* Na2IrF6 (P-31m), -0.5% biaxial strain in the (0001) plane: HSE lattice constant a 5.452 Å, lattice constant c 4.715 Å, density 4.819 g/cm³, mean distance to the nearest neighbour 2.020 Å, shortest distance from F to its first shell of neighbours 1.938 Å, longest distance from F to its first shell of neighbours 1.938 Å
* CsCl-type cobalt monosilicide (#221), +1.6% uniaxial deformation along [001]: GGA-PBEsol density of states within about 0.2 eV of the Fermi level 0.834 states/eV per atom, mean Fermi velocity 2.626 10⁵ m/s, spin polarisation near the Fermi level -50.33 %, largest spin moment on one atom 0.469 μB, energy relative to the unstrained cell -1.786 meV/atom, uniaxial stress, positive in tension -1.713 GPa